Crystal, Space group, Method, Energy of the lowest direct exciton by G0W0 and the Bethe-Salpeter equation [eV]
defect chalcopyrite cadmium gallium telluride, -, G0W0 with the Wannier-Mott model (from r²SCAN), 2.26
K2Ge2O3, I213, G0W0 with the Wannier-Mott model (from r²SCAN), 3.26